Computed values

Task: estimate the r²SCAN result for RbInAs2O7 (P-1).
Answer: electron mass (at 14° from c) 0.43 m_e, electron mass (at 14° from a) 0.45 m_e and electron mass (at 8° from the normal to the ac plane) 0.46 m_e

Task: estimate the r2SCAN+U result for O2 V1 (P1).
Answer: electron mass (at 3° from the normal to the bc plane) 1.9 m_e, electron mass (at 11° from [011]) 16 m_e and electron mass (at 20° from the normal to the ab plane) 49 m_e

Q: What does r2SCAN+rVV10 give for C8H12N2O4 (P-1)?
A: The electron mass (along a) is 2.6 m_e.

Q: What does r2SCAN+rVV10 give for Ag2MgSnSe4 (I-4)?
A: The electron mass (in the ab plane) is 0.14 m_e and the electron mass (along c) is 0.12 m_e.

Q: What does r2SCAN+U give for Fe1 Mg3 Mo4 O24 Sr8 (C2/m)?
A: The electron mass (along b) is 1.1 m_e, the electron mass (along c) is 1.3 m_e and the electron mass (normal to the bc plane) is 5.8 m_e.

Q: What does r2SCAN+rVV10 give for Dy1 K2 Se4 Tb1 (P2/m)?
A: The electron mass (along b) is 0.46 m_e, the electron mass (at 2° from a) is 0.47 m_e and the electron mass (at 2° from the normal to the ab plane) is 0.72 m_e.

Q: What does r2SCAN+rVV10 give for C13H18BrNO2S (P-1)?
A: The electron mass (at 8° from c) is 3.1 m_e, the electron mass (at 5° from the normal to the bc plane) is 9.2 m_e and the electron mass (at 8° from the normal to the ac plane) is 13 m_e.

Task: estimate the r2SCAN+rVV10 result for RbScIn2Cl6 (R-3).
Answer: electron mass (in the ab plane) 5.5 m_e and electron mass (along c) 3.5 m_e

Task: estimate the r2SCAN+rVV10 result for C3H4ON2S (P-1).
Answer: electron mass (at 22° from [110]) 0.66 m_e, electron mass (at 11° from c) 2.8 m_e and electron mass (at 22° from [1−10]) 5.9 m_e

Task: estimate the r²SCAN result for CaZnSnAs2 (Cmc21).
Answer: electron mass (along a) 0.27 m_e, electron mass (along c) 0.63 m_e and electron mass (along b) 0.64 m_e

Task: estimate the r2SCAN+U result for Ba1 Mo2 Ni1 O8 (R-3).
Answer: electron mass (in the ab plane) 7.8 m_e and electron mass (along c) 11 m_e

Task: estimate the r2SCAN+rVV10 result for AlSBr (C2/m).
Answer: electron mass (along b) 0.20 m_e, electron mass (at 7° from c) 1.9 m_e and electron mass (at 7° from the normal to the bc plane) 11 m_e

Task: estimate the r2SCAN+U result for Pmnb Li2MnSiO4.
Answer: electron mass (along b) 0.50 m_e, electron mass (along c) 0.51 m_e and electron mass (along a) 0.53 m_e

Q: What does r2SCAN+U give for O9 Ti1 V3 (Cc)?
A: The electron mass (at 16° from the normal to the ab plane) is 1.1 m_e, the electron mass (at 16° from a) is 1.2 m_e and the electron mass (along b) is 1.4 m_e.

Task: estimate the r2SCAN+rVV10 result for Ba2SnS4 (P21/c).
Answer: electron mass (at 6° from [101]) 0.40 m_e, electron mass (along b) 0.50 m_e and electron mass (at 15° from [10−1]) 0.80 m_e

Q: What does r2SCAN+rVV10 give for KLaPo2 (R-3m)?
A: The electron mass (in the ab plane) is 0.53 m_e and the electron mass (along c) is 0.69 m_e.

Task: estimate the r2SCAN+U result for Cr2 Ni1 O6 Ti1 (R3).
Answer: electron mass (in the ab plane) 6.5 m_e and electron mass (along c) 5.7 m_e

Task: estimate the r2SCAN+rVV10 result for Br3 Cl3 Zr2 (Pm).
Answer: electron mass (at 15° from the normal to the ab plane) 1.1 m_e, electron mass (at 15° from a) 2.5 m_e and electron mass (along b) 4.1 m_e

Task: estimate the r2SCAN+rVV10 result for Mn1 S4 Sb2 (C2/m).
Answer: electron mass (along b) 0.23 m_e, electron mass (at 20° from c) 0.48 m_e and electron mass (along [101]) 0.90 m_e

Q: What does r²SCAN give for Ba2MoO5 (Pna21)?
A: The electron mass (along c) is 2.5 m_e, the electron mass (along b) is 7.5 m_e and the electron mass (along a) is 7.5 m_e.

Q: What does r²SCAN give for scheelite-type LaAsO4?
A: The electron mass (in the ab plane) is 1.1 m_e and the electron mass (along c) is 1.2 m_e.

Q: What does r2SCAN+rVV10 give for K2 La1 Te4 U1 (P2/m)?
A: The electron mass (along b) is 0.44 m_e, the electron mass (at 8° from a) is 0.46 m_e and the electron mass (at 8° from the normal to the ab plane) is 0.76 m_e.

Task: estimate the r2SCAN+rVV10 result for Ca1 Cl6 Pt1 (C2/c).
Answer: electron mass (at 19° from [10−1]) 2.5 m_e, electron mass (along b) 2.8 m_e and electron mass (at 17° from [101]) 4.9 m_e

Q: What does r2SCAN+rVV10 give for Cs2RbGaBi2 (Ibam)?
A: The electron mass (along a) is 0.097 m_e, the electron mass (along c) is 0.11 m_e and the electron mass (along b) is 0.16 m_e.